Computed values

single Ta atom on suspended single-layer 1H-MoSe2 with one V_Se in the top face | r2SCAN+rVV10 (remark: this method missed its lab check; the path crosses beside the opening) | energy at the top of the pass-through barrier, relative to the atom far from the sheet: -2.23 eV | ΔETS for passing through the sheet (ref. bulk Ta): 6.08 eV | energy relative to an adatom on the pristine sheet at the transition state for passing through: 0.28 eV